Calculated properties

formula & space group & method & formation energy [eV/atom] \\
\hline
Br$_{2}$Cu$_{3}$F$_{6}$Ge & C2/m, #12 & r²SCAN+U & -1.67 \\
intermetallic FePt$_{2}$Al$_{4}$ & R-3m, #166 & r2SCAN & -0.85 \\
intermetallic Sc$_{5}$NiIn$_{4}$ & P4/mmm, #123 & r2SCAN & -0.54 \\
intermetallic MgRu$_{2}$Al$_{3}$ & P4/mmm, #123 & r2SCAN & -0.57 \\